compound & case & functional & remark & ¹⁷O quadrupole coupling C_Q (eQV_zz/h) [MHz] \\
\hline
amorphous InGaZnO4 (cooled at 3 K/ps) & O atom (bonded to 1 In, 2 Ga and 1 Zn; 3.19 Å from the defect) at an O vacancy holding one H (charge +1; as H on metal; the missing O was bonded to 2 Ga and 2 Zn; nearest metals Zn at 1.6 Å, Zn at 2.2 Å, Ga at 2.3 Å, Ga at 2.6 Å and Ga at 3.5 Å) & LAK on r2SCAN geometries & such values missed their lab check; a learned potential made the glass & -1.75 \\
amorphous oxide of In and Zn in the atomic ratio 1:1 & O atom (bonded to 2 In and 1 Zn; to 3 In and 1 Zn without the defect; 3.39 Å from the defect) at an O vacancy (charge 0; the missing O was bonded to 3 In and 1 Zn; nearest metals Zn at 1.8 Å, In at 2.0 Å, In at 2.5 Å, In at 2.7 Å and Zn at 2.8 Å) & HSE06 on r2SCAN geometries & such values missed their lab check; a learned potential made the glass & 3.31 \\